First-principles data

Task: estimate the r²SCAN+rVV10 result for monoclinic ZnSeO3·H2O (space group #14).
Answer: minimum hydrogen–oxygen bond distance d_min 0.98 Å, minimum selenium–oxygen bond distance d_min 1.67 Å and minimum zinc–oxygen bond distance d_min 2.02 Å

Task: estimate the r²SCAN+rVV10 result for tetragonal CaLaCu (space group #107).
Answer: minimum lanthanum–copper bond distance d_min 3.04 Å and minimum calcium–copper bond distance d_min 3.10 Å

Task: estimate the r²SCAN+rVV10 result for BaAs2 (space group Pc).
Answer: nearest-neighbour spacing d(As–As) 2.42 Å and minimum barium–arsenic bond distance d_min 3.25 Å

Task: estimate the r2SCAN meta-GGA result for monoclinic Sr5Ga6O14 (space group #14).
Answer: minimum gallium–oxygen bond distance d_min 1.80 Å and minimum strontium–oxygen bond distance d_min 2.35 Å

Task: estimate the r2SCAN meta-GGA result for orthorhombic Ag2GeS3 (space group #36).
Answer: minimum germanium–sulfur bond distance d_min 2.18 Å and minimum silver–sulfur bond distance d_min 2.52 Å

Q: What does r2SCAN meta-GGA give for tetragonal BaSrTi2O6 (space group #107)?
A: The minimum titanium–oxygen bond distance d_min is 1.85 Å, the minimum strontium–oxygen bond distance d_min is 2.72 Å and the minimum barium–oxygen bond distance d_min is 2.77 Å.

Task: estimate the r2SCAN meta-GGA result for monoclinic Cu2Ru3O8 (space group #12).
Answer: minimum ruthenium–oxygen bond distance d_min 1.93 Å and minimum copper–oxygen bond distance d_min 1.96 Å

Task: estimate the r2SCAN meta-GGA result for orthorhombic Cu2ZrF8 (space group #23).
Answer: minimum copper–fluorine bond distance d_min 1.89 Å and minimum zirconium–fluorine bond distance d_min 2.12 Å

Task: estimate the r2SCAN meta-GGA result for rock-salt ScN (space group Fm-3m).
Answer: minimum scandium–nitrogen bond distance d_min 2.25 Å

Q: What does r2SCAN meta-GGA give for tetragonal SrPdF4 (space group #140)?
A: The minimum palladium–fluorine bond distance d_min is 1.99 Å and the minimum strontium–fluorine bond distance d_min is 2.50 Å.

Q: What does r²SCAN+U give for triclinic NiV3O8 (space group #1)?
A: The minimum vanadium–oxygen bond distance d_min is 1.61 Å and the minimum nickel–oxygen bond distance d_min is 1.95 Å.

Q: What does r2SCAN meta-GGA give for β-Fe2O(PO4)?
A: The minimum phosphorus–oxygen bond distance d_min is 1.53 Å and the minimum iron–oxygen bond distance d_min is 2.06 Å.

Q: What does r2SCAN meta-GGA give for monoclinic BaInGa (space group #12)?
A: The nearest-neighbour spacing d(Ga–Ga) is 2.71 Å, the minimum indium–gallium bond distance d_min is 2.95 Å and the minimum barium–gallium bond distance d_min is 3.42 Å.

Q: What does r²SCAN+rVV10 give for trigonal SiP (space group #164)?
A: The minimum silicon–phosphorus bond distance d_min is 2.26 Å.

Q: What does r2SCAN meta-GGA give for tetragonal Ca2NiO4 (space group #139)?
A: The minimum nickel–oxygen bond distance d_min is 1.84 Å and the minimum calcium–oxygen bond distance d_min is 2.28 Å.

Q: What does r²SCAN+rVV10 give for monoclinic Ba2Al (space group #12)?
A: The nearest-neighbour spacing d(Al–Al) is 2.70 Å and the minimum barium–aluminum bond distance d_min is 3.51 Å.

Task: estimate the r²SCAN+rVV10 result for ReTcS4 (space group P-1).
Answer: minimum technetium–sulfur bond distance d_min 2.30 Å and minimum rhenium–sulfur bond distance d_min 2.33 Å

Q: What does r²SCAN+rVV10 give for monoclinic Sn2Cl3F (space group #12)?
A: The minimum tin–fluorine bond distance d_min is 2.31 Å and the minimum tin–chlorine bond distance d_min is 2.58 Å.

Q: What does r2SCAN meta-GGA give for Y2MgGe2 (space group P4/mbm)?
A: The nearest-neighbour spacing d(Ge–Ge) is 2.52 Å, the minimum magnesium–germanium bond distance d_min is 2.88 Å and the minimum yttrium–germanium bond distance d_min is 2.95 Å.

Task: estimate the r2SCAN meta-GGA result for orthorhombic Sr2Si5N8 (space group #31).
Answer: minimum silicon–nitrogen bond distance d_min 1.66 Å and minimum strontium–nitrogen bond distance d_min 2.55 Å

Q: What does r²SCAN+rVV10 give for triclinic SrIn(BF4)F2 (space group #1)?
A: The minimum boron–fluorine bond distance d_min is 1.38 Å, the minimum indium–fluorine bond distance d_min is 2.14 Å and the minimum strontium–fluorine bond distance d_min is 2.33 Å.

Task: estimate the r2SCAN meta-GGA result for HfV2O7 (space group Pa-3).
Answer: minimum vanadium–oxygen bond distance d_min 1.68 Å and minimum hafnium–oxygen bond distance d_min 2.06 Å

Q: What does r2SCAN meta-GGA give for triclinic Cu4In3AlSe8 (space group #1)?
A: The minimum copper–selenium bond distance d_min is 2.41 Å, the minimum aluminum–selenium bond distance d_min is 2.42 Å and the minimum indium–selenium bond distance d_min is 2.60 Å.

Q: What does r2SCAN meta-GGA give for SrSnS3 (space group Pnma)?
A: The minimum tin–sulfur bond distance d_min is 2.46 Å and the minimum strontium–sulfur bond distance d_min is 3.08 Å.